According to r2SCAN on HSE06 geometries, Ir on Zr's site in monoclinic ZrO2 (P21/c) (charge 0, spin 1/2, about C1 symmetry, nucleus: Zr with 7 O at 2.06 to 2.32 Å, 3.36 Å from the atom with the most spin) (remark: not checked against measurements) has a ⁹¹Zr quadrupole coupling constant CQ of -24.7 MHz.